Compound & Symmetry & Method & Result \\
\hline
CsNaNpCl$_6$ & P-31c & r2SCAN+U & energy above hull (E$_{hull}$) 17 meV per atom; ρ$_{calc}$ 3.01 g/cm³ \\
ZnWN2 & P63mc & r²SCAN & B/G ratio 2.02; speed of sound (longitudinal) 6.40 km/s; shear wave velocity 3.50 km/s; Debye velocity 3.90 km/s; θ$_D$ 530 K; lower limit of lattice thermal conductivity 1.5 W m-1 K-1 \\